DFT results

Compound; Theory; Remark; Result
BaSi deposited on Si(100), with segregated Se; r²SCAN with HSE06 band edges; this method failed its lab check; "φ_Bn 0.38 eV; φ_Bp 0.74 eV"
Fm-3m Th(111) on Pnnm Pd2B(110); r²SCAN+rVV10; -; "work of separation (WoS) 3.00 J m⁻²; smallest cross-interface atomic separation 2.89 Å; ΔΦ (Th relative to Pd2B) -0.66 eV"
t-ZrO2(101) on Rh(111); r²SCAN+rVV10; "an idealized interface; this method failed its lab check"; "inverse interfacial capacitance density in the optical limit -0.4 m²/F; added EOT (electronic response only) -0.1 Å"
YPt2(111)/InSe(0001) (P6_3/mmc) stack; r²SCAN+rVV10 with HSE06 band edges; this method failed a lab check: a barrier's change between two metals on one substrate; "φ_Bn 0.71 eV; φ_Bp 0.42 eV"